Computed values

When a 2D slab of Hf1 S1 Se9 Sn4 (space group #8) (2 layers) is calculated with HSE06+D3, the calculated Eg is 1.04 eV.

We ran DFT-r2SCAN on a (100)-oriented surface of Co2 Ga5 Hf1 (space group #139) (5.9 Å film) and found that its mean nearest-neighbour (NN) spacing is 2.483 Å, its film thickness (nucleus to nucleus) is 4.315 Å and its minimum distance between any two atoms is 2.346 Å.

When Al2 Ga4 N1 P5 (space group #156) is calculated with PBE0, the calculated largest energy gap near the Fermi level is 1.196 eV and the calculated energy gap between occupied and unoccupied states is 1.196 eV.

When HfZr4Al (space group Amm2) is calculated with PET-OMAD-S (machine-learned potential), the G_VRH is 47.37 GPa, the Hill-averaged Young's modulus is 122.2 GPa, the largest normal-mode wavenumber at the simulation cell's Brillouin-zone center is 258.9 cm^-1, the mixing energy relative to Hf5Al and Zr5Al in the P-62m structure is -2.860 meV/atom, the Poisson's ratio (Voigt–Reuss–Hill average) is 0.290 and the longitudinal wave velocity of the polycrystalline aggregate is 4.627 km/s.

When the (10-10) surface of CuPtF6 (space group R-3) (7.2 Å film) is calculated with HSE12s (remark: doubtful: this k-mesh is coarse for a metal), the electron affinity (EA) is 8.81 eV.

When Hf1 I2 Se2 (space group #2) is calculated with HSE06+D3, the density is 5.996 g cm⁻³, the mean nearest-neighbour (NN) spacing is 2.637 Å, the lattice constant a is 7.259 Å, the lattice constant b is 7.289 Å, the cell length c is 7.958 Å and the mean separation ⟨d⟩ between hafnium and its 9 closest neighbors is 2.908 Å.

We ran DFT-r2SCAN on Sb substituting for Zn (site 3 of 3) in Mg2HgZn3S6 (space group Cm) (1 in 9) and found that its lattice constant a is 14.59 Å, its lattice constant b is 3.978 Å, its cell length c is 9.516 Å, its average distance from the dopant site to its 4 nearest neighbors is 2.763 Å and its volumetric strain based on volume per atom is 2.686 %.

We ran MS-B86bl on a (001)-oriented surface of Al6 Ta1 (space group #139) (14.3 Å film) and found that its vacuum work function is 4.28 eV.

When the Va(O)^{×} defect (3-fold site) in Nb1 O4 V1 (space group #15) (24-atom cell) is calculated with DFT-HSE06, the average outward breathing displacement of the defect's nearest neighbours is -0.051 Å and the maximum change in position of a host atom is 0.616 Å.

When the Cd(Nb) defect in Cr3Si-type Nb3Si (1 in 24) is calculated with r2SCAN+D3(BJ)-ATM, the ΔE_sub is 1.11 eV.

When a (110)-oriented surface of Ge3 Si2 Sn1 (space group #36) (7.9 Å film, hydrogen-capped) is calculated with HSE12s, the calculated direct band gap is 2.175 eV.

We ran HSE06+D3(BJ) on the Au(Ni) defect in O1-nickel(IV) oxide (1 in 9) and found that its calculated largest energy gap near the Fermi level is 2.170 eV and its calculated energy gap between occupied and unoccupied states is 0.000 eV.